Crystal & Symmetry & System & Method & Remark & Result \\
\hline
Y2IrRh3Ge4 & P-4m2 & neutral Ir interstitial, 30-atom cell & HSE06 & - & density of states within about 0.4 eV of the Fermi level 0.297 states/eV per atom \\
orthorhombic Cu$_2$HgSe$_2$SiTe$_2$ (110) surface & Fmm2 & 5.9-Å-thick slab & PBEsol & - & density of states within about 0.2 eV of the Fermi level 0.438 states/eV per atom \\
monoclinic Mo$_3$Se$_7$TaTe & Cm & point defect $\mathrm{V_{Mo}}^{×}$ (next to 5 Se and 1 Te), 24-atom host supercell, chemical potentials taken from the elemental phases & r²SCAN+rVV10 & - & formation energy 4.50 eV \\
Y3GeTe2 & C2/m & Lu substituting for Y (site 2 of 2), 1 in 18 & r²SCAN & - & density of states within about 0.4 eV of the Fermi level 0.321 states/eV per atom \\
hexagonal Hf$_3$Pd$_3$Zn$_2$ & P6$_3$/mcm & - & HSE06 & doubtful: the average over energy may be far from the value at the Fermi level itself, and can even change the other way & density of states within about 0.4 eV of the Fermi level 0.511 states/eV per atom \\
tetragonal AgRuTi$_4$ (110) surface & P4/mmm & 4.2-Å-thick slab & HSEsol & - & work function 4.17 eV \\
hexagonal In$_3$Rh$_2$Sc$_3$ (10-10) surface & P-62m & 19.2-Å-thick slab & HSE06 & doubtful: it includes the strain energy of another functional's geometry & surface energy 1.48 J/m2 \\
tetragonal Ca$_2$Pt$_3$RuSi$_4$ & P-4m2 & - & AM05 & - & density of states within about 0.4 eV of the Fermi level 0.382 states/eV per atom \\
FeCo2Ge2 & Pmma & Sb substituting for Ge (9-fold site), 25% Sb & LDA & - & density of states within about 0.4 eV of the Fermi level 0.993 states/eV per atom; spin polarisation near the Fermi level -32.54 %; net spin moment of the cell 4.801 μB; largest spin moment on one atom 2.046 μB \\
tetragonal Cu$_4$Ga$_2$MnTi & P4/mmm & - & r²SCAN & - & volume 13.2 Å³/atom \\
triclinic C$_6$Nb$_2$Ta$_3$Ti & P1 & point defect $\mathrm{V_{C}}^{×}$ (site 3 of 6), 24-atom host supercell, chemical potentials taken from the elemental phases & r²SCAN & - & formation energy 0.70 eV \\
Cs2SrMgBi2 & P-4m2 & neutral Cs-on-Sr antisite, 24-atom cell, from the pure elements & r²SCAN+D4 & doubtful: it includes the strain energy of another functional's geometry & formation energy 2.89 eV \\
orthorhombic Al$_6$CoCu$_2$Ni$_3$ & Amm2 & point defect $\mathrm{V_{Ni}}^{×}$ (site 3 of 3), 24-atom host supercell, chemical potentials taken from the elemental phases & PBEsol & - & formation energy 1.25 eV \\
tetragonal CaLa$_2$N$_4$Th (100) surface & I4/mmm & 12.8-Å-thick slab & r²SCAN+D4 & - & surface energy 0.85 J/m2 \\
tetragonal Te$_4$Zr$_5$ (101) surface & I4/m & 7.2-Å-thick slab & PBEsol & - & density of states within about 0.2 eV of the Fermi level 0.987 states/eV per atom \\
monoclinic As$_4$Ga$_2$In$_3$Sb & Cm & - & HSE06 & - & calculated band gap 0.24 eV \\
cubic yttrium hexaboride (YB$_6$) & Pm-3m & point defect $\mathrm{K_{Y}}$, 1 of 4 replaced & r²SCAN & - & density of states within about 0.4 eV of the Fermi level 0.084 states/eV per atom \\
monoclinic AsCs$_2$Ga$_2$OP & Cm & - & WC & doubtful: it includes the strain energy of another functional's geometry & energy of mixing from Cs2Ga2As2O and Cs2Ga2P2O in the C2/m structure 3.186 meV/atom \\
Al3GaP4S12Se4 & P1 & - & HSE06 & - & calculated band gap 3.10 eV \\
tetragonal FeNb$_{14}$W & P4/mmm & point defect $\mathrm{V_{Nb}}^{×}$ (site 2 of 5), periodic cell with 32 atoms & vdW-DF3-opt1 & - & density of states within about 0.4 eV of the Fermi level 1.076 states/eV per atom \\
tetragonal Mo$_2$TaW & P4/mmm & point defect $\mathrm{V_{Mo}}^{×}$, 32-atom host supercell, chemical potentials taken from the elemental phases & PBEsol & - & formation energy 3.89 eV \\
trigonal Hf$_2$S$_5$Se$_3$Zr$_2$ & P3m1 & point defect $\mathrm{V_{S}}^{×}$ (site 2 of 5), periodic cell with 36 atoms & r²SCAN+D3(BJ) & - & mean outward shift of the defect site's first shell of neighbours 0.370 Å; largest shift of a host atom 0.386 Å \\
Pt5Ni & Cmmm & (010) surface, 11.6 Å film & HSE06 & doubtful & work function 5.55 eV \\
Ca$_2$InIr$_2$ & - & (100)-oriented film, slab thickness of about 10 Å, indexed in the ordered cell, Ca atoms nearest the surface replaced with Y & HSE06 & - & calculated band gap 0.00 eV \\